| Formula | Symmetry | System | Functional | Remark | Result |
|---|---|---|---|---|---|
| C54 TiGe2 | Fddd | (010) surface, 4.3 Å film | DFT (LDA) | - | DOS within ~0.2 eV of EF 0.776 states/eV per atom |
| tetragonal Si₂W | I4/mmm | (110)-oriented surface, 4.6 Å thick film | DFT-PBEsol | - | DOS within ~0.2 eV of EF 0.711 states/eV per atom |
| BaFe₂S₃ | Cmcm | (110)-oriented surface, 20.3 Å thick film | DFT (r2SCAN) | doubtful | DOS within ~0.2 eV of EF 0.413 states/eV per atom |
| NiSiV | F-43m | (110)-oriented surface, 3.9 Å thick film | DFT-PBE | doubtful | DOS within ~0.2 eV of EF 0.393 states/eV per atom; spin polarization P close to the Fermi level 63.02 % |
| CoMnNiPd | Pmm2 | (110)-oriented surface, 4.3 Å thick film | AM05 | - | DOS within ~0.2 eV of EF 1.126 states/eV per atom; spin polarization P close to the Fermi level -62.24 %; maximum site-projected spin moment 3.696 μ_B |
| Ag | Fm-3m | (001)-oriented surface, 4.1 Å thick film | SCC-DFTB (tight binding) | - | DOS within ~0.2 eV of EF 0.376 states/eV per atom |
| Se₄SnV | P2/m | sheet, 2L | PBE+D3(BJ) | - | DOS within ~0.2 eV of EF 0.485 states/eV per atom; spin polarization P close to the Fermi level 56.51 %; maximum site-projected spin moment 0.959 μ_B |
| B₂CTe | P3m1 | sheet, 1-layer-thick film | PBE+rVV10L | doubtful: differences from other cells or methods may come from unequal k-meshes, smearings or other settings | DOS within ~0.2 eV of EF 0.266 states/eV per atom |